According to DFT (r2SCAN), KLiGdF₅(111̄) surface (space group P2₁/c) has an IP of 7.44 eV.
According to DFT (r2SCAN), LiZnAlAs₂ (space group P4̄m2) has a density ρ of 4.28 g/cm³, a signed distance to the hull of all other phases (positive above) of 55 meV per atom and an atomization energy per atom of 3.04 eV/atom.